Simulation summary

4H-silicon carbide in #186, Mg–B complex (Mg<sub>Si</sub>–B<sub>C</sub>), 4H polytype, charge -2, spin 1/2, on the quasi-cubic site of C and the quasi-cubic site of Si, about C3v symmetry, nucleus: B with 3 Si at 1.89 to 1.90 Å and 1 Mg at 2.21 Å, part of the defect and with the most spin | HSE06 hybrid DFT (remark: in a test radical the isotropic part was over 25% off the all-electron value) | isotropic ¹¹B hyperfine coupling constant: 37.2 MHz | axial part b of the boron-11 hyperfine tensor (where A∥ = a + 2b): 33.5 MHz
cubic boron nitride, substitutional Mn on the B site (Mn<sub>B</sub>), charge 0, spin 2, about D2d symmetry, nucleus: B with 4 N at 1.55 to 1.57 Å, 4.44 Å from the atom with the most spin, mean of 12 alike | DD-PBE0 on HSE06 geometries (remark: the ground state is unsure) | isotropic ¹¹B hyperfine coupling constant: 0.02 MHz | axial part b of the boron-11 hyperfine tensor (where A∥ = a + 2b): 0.28 MHz | nuclear quadrupole coupling constant of ¹¹B: -0.09 MHz | Voronoi spin population of the atom: 0.000 electrons